We ran r²SCAN on r²SCAN+rVV10 geometries on a surface Ru atom (bonded to O and 9 Ru, and to Mo of the adsorbate; 1.2 Å below the adsorbate-free surface's top heavy atom; one of 2 alike) beside reacted Mo(C6H6)2 (split into C6H6Mo (on O and Ru) and C6H6 (with no bond to the surface)) on O-precovered Ru(0001) (0.25 ML, hcp sites, 2×2) (coverage = 0.99/nm2) (remark: other products may be lower) and found that its atoms-in-molecules (AIM) charge on Ru in the ground state is 0.04 e and its q_Bader(Ru) with the core hole (hole charge included) is -0.26 e.